| crystal | space group | case | functional | remark | ionisation energy [eV] |
|---|---|---|---|---|---|
| TiSiC$_2$ | R3m | (11$\bar{2}$0)-oriented surface, thickness t = 7.9 Å | DFT-HSE06 | doubtful: the cells may differ in a second way, such as a distortion that only some of them made, so their differences needn't come from the stated change | 4.41 |
| Ga$_4$InN$_2$As$_3$ | R3m | (11$\bar{2}$0)-oriented surface, thickness t = 7.4 Å | DFT-PBEsol | - | 4.86 |
| KNa2VSe4 | - | (100) film, about 11 Å thick (on the ordered crystal's own axes) | DFT-HSE06 | - | 6.11 |
| Cd2Hg2STe3 | Cm | (010) surface, 11.2 Å film | DFT-PBEsol | - | 5.18 |
| InCaO$_2$Cl | C2/m | (100)-oriented surface, thickness t = 21.6 Å | DFT-HSE06 | - | 7.23 |
| SnSiGe2 | Pmc21 | (010) surface, 7.1 Å film, hydrogen-capped | DFT-r2SCAN | - | 4.48 |
| ordered Sn$_{0.5}$Ge$_{0.25}$Si$_{0.25}$ | P2$_1$/m | (010)-oriented surface, film thickness: 8.6 Å, termination: H | DFT (LDA) | - | 4.68 |
| beta-cobalt(II) pyroarsenate | C2/m | (110)-oriented surface, thickness t = 14.9 Å | DFT-HSE06 | doubtful: the cells may differ in a second way, such as a distortion that only some of them made, so their differences needn't come from the stated change | 7.78 |
| Ca2Au2PSb | P3m1 | (11-20) surface, 8.9 Å film | rev-vdW-DF2 | - | 4.10 |
| ordered Mg$_{0.5}$Zn$_{0.5}$S | P3m1 | (11$\bar{2}$0)-oriented surface, thickness t = 5.8 Å | PBEsol+D3 | - | 6.21 |
| Ag$_2$NaCl$_3$ | I4/mmm | (110)-oriented surface, thickness t = 11.0 Å | DFT-PBEsol | - | 5.33 |
| Cs2NH5 | Cm | (010) surface, 6.6 Å film | TASK | - | 3.38 |
| ordered GaSe$_{0.5}$S$_{0.5}$ | R3m | two-dimensional crystal, 1-layer-thick film | DFT (LDA) | doubtful | 6.15 |
| RbBr$_2$Cl | Cm | (010)-oriented surface, thickness t = 5.1 Å | DFT (LDA) | - | 6.75 |
| GeTe (germanium(II) telluride) | P4/m | (100)-oriented surface, thickness t = 11.1 Å | DFT-PBEsol | - | 4.52 |
| ordered Mg$_{0.4}$Cd$_{0.6}$S$_{0.8}$Se$_{0.2}$ | R3m | (11$\bar{2}$0)-oriented surface, thickness t = 8.2 Å | DFT-PBEsol | - | 6.09 |
| cotunnite-type MnF2 | Pnma | (001) surface, 3.4 Å film | r²SCAN+rVV10 | not the ground state | 5.99 |
| AlYMgGe$_2$ | P3m1 | (11$\bar{2}$0)-oriented surface, thickness t = 4.2 Å | DFT (LDA) | - | 4.36 |
| PdRb$_2$Br$_4$Cl$_2$ | I4/mmm | (101)-oriented surface, thickness t = 11.8 Å | sX-LDA | - | 6.96 |
| TlKSe$_2$ | I4/mcm | (100)-oriented surface, thickness t = 12.0 Å | DFT-PBEsol | - | 5.63 |
| Cu2HfS3 | C2/m | (110) surface, 7.2 Å film | DFT-HSE06 | - | 6.08 |
| RbCsHOCl | Cm | (010)-oriented surface, thickness t = 8.6 Å | HSEsol | - | 4.86 |
| CuSrSF | P4/nmm | (100)-oriented surface, thickness t = 9.7 Å | r²SCAN+D4 | - | 3.73 |
| SnGa$_2$CdO$_6$ | C2/c | (001)-oriented surface, thickness t = 11.1 Å | r²SCAN-L | - | 6.07 |